Formula	Space group	Case	Functional	Result
NaO7RaScSi2	P2_1/m, No. 11	-	r2SCAN	conduction-band effective mass 0.50 m_0
potassium tetrafluorocobaltate(II) (K2CoF4)	C2/m, No. 12	-	r²SCAN+U shifted to the HSE06 gap	direct absorption onset at α = 1 μm⁻¹ 6.59 eV; computed absorption onset relative to the band gap 1.56 eV; direct absorption onset at α = 10 μm⁻¹ 7.16 eV; α_dir(589 nm) 0.00 per μm; ideal solar conversion efficiency of a 0.5 micron thick PV cell without phonon-assisted absorption 0.0 %
Rb3Te2Tl	Ibam, No. 72	-	r²SCAN+rVV10 shifted to the HSE06 gap	RI (long-wavelength limit) 2.33; high-frequency dielectric constant 5.44; index of refraction n for 589 nm light 2.72; optical birefringence (λ → ∞) 0.113; 589 nm birefringence 0.204; direct absorption onset at α = 1 μm⁻¹ 1.89 eV
CoFe6Ir	P4/mmm, No. 123	iridium-193 Mössbauer spectra	r2SCAN	Ir isomer shift relative to Ir metal 0.89 mm/s
Co3Ir	Pmmm, No. 47	-	r2SCAN	spectral reflectance R(λ) at 450 nm 59 %; spectral reflectance R(λ) at 550 nm 62 %; spectral reflectance R(λ) at 633 nm 64 %; spectral reflectance R(λ) at 650 nm 64 %
BaMo6O10	Pnma	-	r²SCAN+U	net magnetization 0.12 Bohr magnetons per atom
N4TaZr3	R-3m, No. 166	-	r2SCAN	interband imaginary permittivity ε″ at 0.5 eV 80; interband imaginary permittivity ε″ at 0.75 eV 40; interband imaginary permittivity ε″ at 1 eV 16; interband imaginary permittivity ε″ at 1.25 eV 7.9; interband imaginary permittivity ε″ at 1.5 eV 4.2; interband imaginary permittivity ε″ at 2 eV 2.2
F6K2Pa	P-62m, No. 189	-	r2SCAN	net magnetization 0.00 Bohr magnetons per atom